DFT results

RPBE//rev-vdW-DF2 gives the reaction cyclo[CCCHCHCH]* → CCHCHCHC* on Mo(110) precovered with 10.7 O per nm² (in-plane cell area 1.12 nm²) (remark: the layer has a lower arrangement that the search missed; the barrier may be far too high, as the path may not begin at the reactant's lowest pose; the layer rearranges into a higher form than its reference, and a lower one may exist) a forward barrier E_a,fwd, referenced to the adsorbed reactant of 1.25 eV and a ΔΔE_TS (covered − clean, each vs. gas phase) of 1.30 eV.
r2SCAN+rVV10//rev-vdW-DF2 gives the reaction Ru(CH2CHCH2)2(cod)* → Ru(CH2CHCH2)(CH2CHCH)(cod)* + H* on Ru(0001) (cod: 1,5-cyclooctadiene) (remark: the same calculation in rev-vdW-DF2 missed its lab check; it probably has a faster way to split) a forward barrier E_a,fwd, referenced to the adsorbed reactant of 0.23 eV and an E_TS − E(gas-phase reactant) of -1.66 eV.